Simulation summary

r2SCAN+rVV10 gives tetragonal Li4Ru6Ga2Al5 (space group No. 139) a volume per atom of 14.6 Å3/atom.